Crystal & Space group & Theory & Local magnetic moment on Sr [μB] & Local magnetic moment on Y [μB] & Local magnetic moment on Fe [μB] \\
\hline
SrY3Fe & Pm-3m & DFT (r2SCAN) & 0.06 & 0.17 & -1.63 \\